Zr-Be compound ZrBe$_2$ [P6/mmm, No. 191], r2SCAN structure
functional: LAK + Boltzmann transport with a constant mean free path
remark: the same calculation in r2SCAN missed its lab check; the lattice has imaginary phonons at 295 K in one or more functionals
apparent carrier density from the size of the mean Hall coefficient at 295 K: 4.23 ×10²² cm⁻³
Hall mobility at 295 K per nm of mean free path: 1.54 cm²/(V s)

otherwise H-covered Si(001)-2×1, reaction PH2* + H* → PH* + H2(g) (elimination from an adsorbed fragment; the group's H leaves with the other site's H, and its P atom bonds to that site) at neighbouring atoms of two dimers in one row (Ge-PH2 and Ge-H), 2.36 nm² cell
functional: r2SCAN+rVV10
H-H distance at the transition state (a bond that the reaction forms): 0.76 Å
P-Ge distance at the transition state (a bond that the reaction forms): 4.77 Å
P-H distance at the transition state (a bond that the reaction breaks): 2.52 Å
Ge-H distance at the transition state (a bond that the reaction breaks): 2.65 Å
lower bound on the transition state's imaginary frequency: 168 cm-1

polar o-HfO$_2$ with 3.12% of the cations replaced by Ni and 1.56% of the O sites left vacant as compensation, stress-free, one quasi-random Hf31NiO63 cell
functional: DFT (PBEsol)
mean static permittivity (at fixed strain): 21.9
static permittivity along the long axis a (at fixed strain): 19.7
static permittivity along b (at fixed strain): 23.8
static permittivity along the polar axis c (at fixed strain): 22.2

interstitial O in amorphous InGaZnO4, at a site where it rests at charge 0 as a peroxide ion, with O bonded to Ga at 1.88 Å, Zn at 1.98 Å, and O bonded to Zn at 2.02 Å, In at 2.45 Å, Fermi level at the conduction band minimum, against ½O2
functional: DFT (r2SCAN)
remark: a learned potential made the glass; not checked against measurements, and a related check on crystals missed; one site in one model
formation energy (charge 0): 0.74 eV

aqueous reaction Si(OSiH$_3$)$_2$(OH)-NHSiH$_3$ + H$_3$O⁺ (acid hydrolysis of the Si-N bond, silicon oxynitride cluster model), 3 further explicit waters, etchant at 1 mol/L, associative path
functional: LC-ωPBE-D3(BJ)/SMD//B3LYP-D4
remark: this method missed its lab check
Gibbs energy of the reactant complex relative to the separated reactants (25 °C): 31.5 kJ/mol
Gibbs energy of the first transition state relative to the separated reactants (Si-O forms, 25 °C): 52.3 kJ/mol
Gibbs energy of the intermediate relative to the separated reactants (adduct, 25 °C): 30.9 kJ/mol
Gibbs energy of the second transition state relative to the separated reactants (Si-N breaks and H transfer, 25 °C): 47.0 kJ/mol
Gibbs energy of the product complex relative to the separated reactants (25 °C): -24.2 kJ/mol

bare Ru(0001), N atom (in C4H12N2Si; bonded to 2 C and Si, and to Ru of the surface) of reacted SiH2(NMe2)2 (split into C4H13N2Si (on Ru) and H (on Ru)), coverage 0.99 per nm²
functional: RPBE ΔSCF on r2SCAN+rVV10 geometries
remark: its lab check passed, but had no case like this; other products may be lower
core-level N 1s binding energy (from the Fermi level, calibrated to one measured line): 398.91 eV

ordered Hf$_{0.5}$Zr$_{0.5}$O$_2$ [Pc, No. 7], substitutional Ga impurity at the Hf site, polar orthorhombic phase, Hf and Zr in alternate (001) planes, charge -2, spin 1/2, about C1 symmetry, nucleus: O with 1 Ga at 1.96 Å, 1 Hf at 2.07 Å and 1 Zr at 2.09 Å, 1.96 Å from the atom with the most spin
functional: DD-PBE0 on HSE06 geometries
remark: this charge is never the stable one
isotropic ¹⁷O hyperfine coupling a: -91.8 MHz
axial ¹⁷O hyperfine coupling b (A∥ = a + 2b): -9.47 MHz
net spin on the atom (in its Voronoi cell): 0.067 electrons

gaseous LuMe2⁻, singlet, anion of: dimethyllutetium
functional: ωB97X-D3(BJ)
Lu-C distance (center to ligand): 2.330 Å
C-Lu-C angle: 111 degrees

a-InGaZnO (In:Ga:Zn = 1:1:2), In atom (neighbours O at 2.07, 2.12, 2.12, 2.18 and 2.18 Å; nearest metal Zn at 2.91 Å; 4.66 Å from the defect) at an O vacancy holding one H (charge 0; as H on metal; the missing O was bonded to 1 Ga and 3 Zn; nearest metals Zn at 1.8 Å, Ga at 1.8 Å, Zn at 2.9 Å, Zn at 3.4 Å and Zn at 3.4 Å)
functional: LAK on r2SCAN geometries
remark: not checked against measurements; a learned potential made the glass; the isotropic part lacks core polarization; this form is never the stable one in HSE06
isotropic ¹¹⁵In hyperfine coupling: 42.5 MHz
principal ¹¹⁵In hyperfine value (smallest in size): 39.6 MHz
principal ¹¹⁵In hyperfine value (middle in size): 40.2 MHz
principal ¹¹⁵In hyperfine value (largest in size): 47.6 MHz

Si [Fd-3m], ordered alloy with O on 1 of 16 Si sites, neutral Si15O cell of symmetry Imm2, in shear on (111) along [11-2], other stresses relaxed
functional: DFT (r2SCAN)
remark: the cell distorts with no load, and only one orientation of that was followed
strain energy (at 1.4% shear strain): 0.6 meV/atom
strain energy (at 3.5% shear strain): 3.4 meV/atom
strain energy (at 7% shear strain): 13.4 meV/atom
strain energy (at 10.5% shear strain): 29.3 meV/atom
strain energy (at 14% shear strain): 50.5 meV/atom
strain energy (at 17.5% shear strain): 76.2 meV/atom

H at the asymmetric 35.4° grain boundary (1 -4 1)/(-11 -4 5) (Σ27) in L12 Al3Sc, lowest arrangement found, 1.88 solute atoms per nm²
functional: DFT (PBEsol)
remark: not checked against measurements
segregation energy from its most stable site in bulk Al3Sc (negative if bound) (mean per solute atom): -0.83 eV

an extra Hf atom in amorphous W2N, relaxed from the largest voids, mean over sites
functional: DFT (r2SCAN)
remark: a learned potential made the glass
Bader charge of Hf (at rest): 2.09 e
Bader volume of Hf (at rest): 11.6 Å³
magnetic moment of Hf (at rest): 0.0 μB
distance from Hf to its nearest atom (at rest): 2.10 Å

surface reaction CHNH$_2$(a) → CNH$_2$(a) + H(a) on the Si termination of HfSi(210) (unit cell axes b < c < a)
functional: harmonic transition-state theory on r2SCAN+rVV10//rev-vdW-DF2
remark: the same calculation in rev-vdW-DF2 missed its lab check on barriers
log10 of the forward rate constant in s⁻¹ (200 °C): 1.6
log10 of the forward rate constant in s⁻¹ (300 °C): 3.7
log10 of the forward rate constant in s⁻¹ (400 °C): 5.1
log10 of the backward rate constant in s⁻¹ (300 °C, per site at unit coverages): 7.0

free-standing monolayer TiS3
functional: G₀W₀@r2SCAN
calculated band gap: 1.37 eV

NbAl3 [I4/mmm], (103) surface, outer planes as cut: Al/Al/Al/Nb at depths of 0.0/0.6/1.2/1.7 Å, axes: 3.8 × 3.8 × 8.6 Å
functional: r2SCAN+rVV10//rev-vdW-DF2
remark: not checked against measurements
surface energy (at mid-range chemical potentials): 2.1 J/m²

neutral Al atom interacting with a neutral Ga atom in vacuum, lowest electronic state found, relative to the separate atoms
functional: scalar-relativistic ωB97M-V
remark: not checked against measurements
interaction energy (1.1 Å apart): 42.16 eV
interaction energy (1.2 Å apart): 28.62 eV
interaction energy (1.3 Å apart): 19.62 eV
interaction energy (1.4 Å apart): 13.38 eV
interaction energy (1.5 Å apart): 8.932 eV
interaction energy (1.6 Å apart): 5.737 eV

aluminum (Al) [Fm$\bar{3}$m, No. 225], Pt_Al at the (111) CTB
functional: r2SCAN (VASP)
remark: not checked against measurements
segregation energy (on the site nearest the fault plane, negative if bound): -0.006 eV
segregation energy (on the lowest site near the fault, negative if bound): -0.027 eV

clean NiSi(010) surface (indexed in Pnma with b as the shortest axis), surface Si atom (bonded to 4 Ni and Si, and to Cl of the adsorbate; 0.1 Å below the adsorbate-free surface's top heavy atom) beside intact adsorbed SiMeCl3, coverage 0.89 per nm²
functional: PBEsol ΔSCF on r2SCAN+rVV10 geometries
remark: its lab check passed, but had no case like this; the thin slab distorts; the surface is metastable, as it has a lower form; at best metastable, as a reacted form is lower
core-level Si 2p3/2 binding energy (from the Fermi level, calibrated to one measured line): 100.10 eV
core-level Si 2p3/2 binding-energy shift (relative to the substrate's own line): 0.33 eV

an isolated pair of neutral N and Sr atoms, lowest electronic state found, relative to the separate atoms
functional: scalar-relativistic MP2
remark: not checked against measurements
interaction energy (0.45 Å apart): 780.9 eV
interaction energy (0.5 Å apart): 581.0 eV
interaction energy (0.6 Å apart): 340.4 eV
interaction energy (0.7 Å apart): 204.5 eV
interaction energy (0.8 Å apart): 121.6 eV
interaction energy (0.9 Å apart): 71.90 eV

titanium trialuminide (Al$_3$Ti) [I4/mmm, No. 139], freestanding (112) thin film (t = 0.23 nm), D022 structure, 1 atomic layer, 300 K, current along [1-10]
functional: PBEsol on rescaled r2SCAN geometries
remark: not checked against measurements
ballistic conductance per width (Fermi level shifted by -0.2 eV): 3.57 G₀/nm
ballistic conductance per width (Fermi level shifted by -0.1 eV): 3.01 G₀/nm
ballistic conductance per width (Fermi level shifted by +0.1 eV): 3.18 G₀/nm
ballistic conductance per width (Fermi level shifted by +0.2 eV): 3.54 G₀/nm

a-InGaZnO (In:Ga:Zn = 5:1:3), O atom (bonded to 3 In and 1 Zn; to 3 In without the defect; 3.86 Å from the defect) at interstitial H (charge -1; as a hydroxyl; nearest metals Zn at 2.4 Å, Zn at 2.4 Å, In at 2.7 Å, In at 2.7 Å and Ga at 2.7 Å)
functional: LAK on r2SCAN geometries
remark: such values missed their lab check; a learned potential made the glass; it may ionize in a larger cell; metals trap two of the electrons, and in HSE06 such forms are almost never as stable as charge +1
quadrupole coupling C_Q of ¹⁷O: 2.07 MHz

amorphous SiO$_2$ (OH/Si = 1/6, modeled as Si$_{36}$O$_{75}$H$_6$), one Xe atom, at one cell's bottleneck, centred 1.1 Å from the nearest atom of the undisturbed glass, closest contact Xe to H 2.69 Å, at the transition state
functional: r2SCAN+rVV10
remark: the glass is a bond-switching model
Bader charge of Xe: 0.06 e
largest displacement of an atom of the glass: 3.22 Å
strain energy of the glass: 1.07 eV

bare TiSi$_2$ (C54) (001), reaction BuPO3H2 → C4H10O3P* + H* (by C-H scission; BuPO3H2 = butylphosphonic acid), 1.57 nm² cell
functional: rev-vdW-DF2//r2SCAN+rVV10
remark: r2SCAN+rVV10 missed its lab check on barriers; other bonds change too; the slab has a lower form
activation barrier (from the adsorbed state): 1.39 eV
transition-state energy (relative to the separated reactants): -0.98 eV

amorphous In-Zn oxide (In:Zn = 1:1), O atom (bonded to 3 In and 1 Zn; 3.66 Å from the defect) at an O vacancy holding two H (charge +2; as one H on metal and a hydroxyl; the missing O was bonded to 2 In and 1 Zn; nearest metals Zn at 1.9 Å, In at 2.0 Å, In at 2.3 Å, In at 3.2 Å and In at 3.4 Å)
functional: DFT (r2SCAN)
remark: not checked against measurements; a learned potential made the glass; without the cell's charged background, about 0.2 eV higher per unit of positive charge; with the core hole its sign may differ
initial-state O 1s binding-energy shift (relative to its element's mean in the defect-free film): 0.42 eV
initial-state O 1s binding-energy shift (relative to the same atom without the defect): 0.21 eV

the gas-phase dissociation MeCHO⁺ → CH2CHO⁺ (rearranged) + H, parent molecule: acetaldehyde
functional: ωB97M-V//ωB97X-D3(BJ)
remark: not checked against measurements
dissociation energy at 0 K: 3.00 eV

reaction Ir(C2H4)2(acac)(g) → Ir(s) + 17/4 C(s) + CO2(g) + 15/4 CH4(g), acac: acetylacetonate
functional: optB88-vdW//rev-vdW-DF2
remark: this method missed its lab check, putting depositions too far uphill
electronic reaction energy: -4.28 eV
reaction free energy with each gas at 1 bar (200 °C): -6.75 eV
reaction free energy with each gas at 1 bar (300 °C): -7.21 eV
reaction free energy with each gas at 1 bar (400 °C): -7.66 eV

Ag solutes at the symmetric Σ11 (113)[1$\bar{1}$0] tilt boundary in fcc Cu, substituting for Cu, 3.14 solute atoms per nm²
functional: LAK + Landauer transport
remark: the same calculation in r2SCAN missed its lab check on pure metals' clean boundaries; may not be converged
specific resistance added to the clean boundary's: 0.0133 fΩ m²
specific resistance: 0.0803 fΩ m²
mean electron reflection probability: 8.33 %
Landauer conductance per area: 1.037 ×10¹⁵ S/m²

Σ55 (9-52)[11-2] symmetric tilt grain boundary in bcc Ta
functional: DFT (r2SCAN)
remark: may depend on the cell's size
radius of the largest interstitial hole, to the nearest nucleus: 2.13 Å

rhodium metal (Rh) [Fm$\bar{3}$m, No. 225], Br at a vacancy trap site, Br next to 12 Rh
functional: DFT (r2SCAN)
Bader charge of Br: -0.20 e
Bader volume of Br: 15.4 Å³

Si$_{0.75}$Ge$_{0.25}$(001)-(2×1), H-covered, reaction H* + H* → H2(g) (recombinative desorption) at neighbouring atoms of two dimers in one row (Si-H and Si-H), 2.41 nm² cell
functional: rev-vdW-DF2//r2SCAN+rVV10
remark: not checked against measurements; one random arrangement of the alloy
reaction energy (to the separated products): 2.25 eV
reaction energy (to the adsorbed products, before desorption): 2.17 eV
desorption energy of the gaseous product: 0.08 eV

cleavage of free OsO$_2$F⁺ into OsOF and O with the charge retained on the O fragment
functional: ωB97M-V//ωB97X-D3(BJ)
remark: not checked against measurements
dissociation energy at 0 K: 9.26 eV

supported Ti_6 cluster on bare c-TaN(100) with a distorted substrate, unreacted with the surface
functional: DFT (PBEsol)
remark: the same calculation in r2SCAN+rVV10 missed its lab check; a larger cell may hold a lower, longer shape; rests on an intact structure that is metastable against reacting with the surface; a soft, vacancy-free slab, unlike the real crystal
energy of the heaped or upright form less the flat-lying form: 1.08 eV